Computed values

[PET-OMat-S (machine-learned potential)] Pt2AuTe6 (space group P-31m): lowest zone-center optical phonon frequency (negative if imaginary) = 53.07 1/cm
[rVV10] C5H11NO2 (space group P21/c) (remark: without LO-TO splitting): ω_max(Γ) = 3439 1/cm
[HSE12] Sr4AuIn3 (space group Pmm2): computed band gap = 0.00 eV
[GAM] Pb2Cd2SnS5 (space group I4mm), -0.5% biaxial strain in the (110) plane: computed direct band gap = 1.000 eV
[PBEsol+DMFT] HfZrPtCo (space group F-43m): largest paramagnetic-state d-shell local moment at long times = 0.681 μ_B, instantaneous d-shell moment (maximum over sites) = 1.564 μ_B, quasi-particle mass in units of the bare band mass = 1.583
[r2SCAN] VF3Cl (space group Pm-3m): a = 3.949 Å, theoretical density = 3.866 g/cm³, mean distance to the closest neighbouring atom = 2.138 Å
[PBEsol] Sc3Rh2Pt (space group P4/mmm), -1% biaxial strain in the (001) plane (remark: doubtful: the k-mesh, or the interpolation on it, may be too coarse): average volume per atom = 16.4 Å³/atom
[PET-MAD-S 1.6 (machine-learned potential)] In4Ga2N3As3 (space group P-4m2): average volume per atom = 19.7 Å³/atom
[HSE06+D3(BJ)] disodium hexachloropalladate (Na2PdCl6) (space group R-3): computed band gap = 2.62 eV
[PBEsol] CsAg2PS4 (space group I-42m): theoretical density = 4.520 g/cm³, mean distance to the closest neighbouring atom = 2.342 Å, a = 6.620 Å, lattice constant c = 8.514 Å, average distance from the Cs site to its 8 nearest neighbors = 3.362 Å
[TM] PbCdSe2 (space group P3m1), at 8 GPa: harmonic mean of the directional hole effective masses = 0.680 m_0
[r²SCAN+rVV10] ordered Mo0.75W0.25O3 (space group Cm): a = 7.732 Å, length of lattice vector b = 7.406 Å, lattice constant c = 7.203 Å, theoretical density = 5.612 g/cm³, mean distance to the closest neighbouring atom = 1.767 Å, conventional unit cell angle β = 107.8 degrees
[PBEsol] ZrNi2Cd5 (space group I4/mmm): average volume per atom = 17.4 Å³/atom
[optB88-vdW] MgCd3S3Se (space group Pmmm), +0.75% biaxial strain in the (100) plane: computed band gap = 0.00 eV
[CHGNet 0.3.0+D3(BJ) (machine-learned potential)] carbon diselenide (CSe2) (space group P42/mnm), at 1 GPa (remark: doubtful: it relaxed to a cell whose proportions differ from the given one's by over 8%): average volume per atom = 28.1 Å³/atom
[PET-MAD-S 1.6 (machine-learned potential)] Rb2Ag2TiSe4 (space group C222): K0 = 24 GPa
[PBEsol] Ca2HfTiO6 (space group I4/m) (remark: doubtful): harmonic mean of the directional hole effective masses = 0.708 m_0
[r2SCAN] HfCuGa (space group P-62m): K0 = 145 GPa
[HSE06] Ti3Nb3Ir2 (space group Pmm2): DOS near EF (about ±0.2 eV) = 0.599 states/eV per atom, GH = 76.76 GPa, isotropic Young's modulus in the Voigt–Reuss–Hill (VRH) scheme = 205.7 GPa, ν (Hill average) = 0.340, longitudinal wave speed cL in a polycrystal = 5.529 km/s, transverse elastic wave velocity in the polycrystal = 2.721 km/s
[PET-OMAD-S (machine-learned potential)] Ca2MgTl4Al2 (space group P-1), P-1 order with 67% unlike pairs: GH = 15.98 GPa, isotropic Young's modulus in the Voigt–Reuss–Hill (VRH) scheme = 42.31 GPa, ω_max(Γ) of the simulation cell = 241.1 1/cm, configurational energy (C2/m ordering taken as zero) = 19.22 meV atom⁻¹, ν (Hill average) = 0.324, longitudinal wave speed cL in a polycrystal = 2.892 km/s
[WC] Sr3HfTiO7 (space group I4mm) (remark: doubtful: it includes the strain energy of another functional's geometry): formation enthalpy = -3.48 eV/atom
[LDA] Ga3B3As4P2 (space group P3m1) (remark: doubtful: it includes the strain energy of another functional's geometry): formation enthalpy = -0.06 eV/atom
[PBEsol] MnFe3Al2 (space group Cmmm), at 8 GPa: a = 3.961 Å, length of lattice vector b = 11.82 Å, lattice constant c = 2.764 Å, theoretical density = 7.092 g/cm³, mean distance to the closest neighbouring atom = 2.381 Å, shortest Mn–neighbor distance in the first coordination shell = 2.352 Å
[r2SCAN] W8Al (space group Immm): DOS near EF (about ±0.2 eV) = 0.538 states/eV per atom
[BEEF-vdW] RuW3Ni2Co2Al8 (space group Fmmm): average volume per atom = 13.5 Å³/atom
[MACE-MPA-0 (machine-learned potential)] Ag7Ni3 (space group C2/m): GH = 35.73 GPa, isotropic Young's modulus in the Voigt–Reuss–Hill (VRH) scheme = 95.73 GPa, ν (Hill average) = 0.340, longitudinal wave speed cL in a polycrystal = 3.893 km/s, transverse elastic wave velocity in the polycrystal = 1.918 km/s, Debye temperature from elastic constants = 254.8 K
[HSE06] gadolinium ditelluride (GdTe2) (space group P4/nmm), -1% uniaxial strain along [001]: net magnetic moment μ = 2.32 μB/atom
[PBEsol+DMFT] Ba2PdNiSb2 (space group P-6m2): largest paramagnetic-state d-shell local moment at long times = 0.506 μ_B, instantaneous d-shell moment (maximum over sites) = 0.992 μ_B, quasi-particle mass in units of the bare band mass = 2.376
[PBEsol] ZrAl6 (space group C2/m): computed band gap = 0.00 eV
[r2SCAN] In3PBi2 (space group P4/mmm): average volume per atom = 26.2 Å³/atom
[PET-OMAD-S (machine-learned potential)] SrCaMg2Zn2Ge4 (space group C222), +1% uniaxial strain along [001]: strain energy per atom = 0.415 meV atom⁻¹, longitudinal stress in uniaxial tension (+) or compression (−) = 0.610 GPa
[LDA] ScSeCl (space group Pmmn): electron effective mass m* = 1.12 m_0